Calculated properties

Calculations on Ca<sub>4</sub>H<sub>6</sub>BrCl (C2/m) with RPA@r²SCAN yield a formation energy of -1.12 eV/atom.

Calculations on InNiY<sub>2</sub> (P4/mmm) with LDA (VWN)+SOC yield a density of states within about 0.2 eV of the Fermi level of 0.681 states/eV per atom.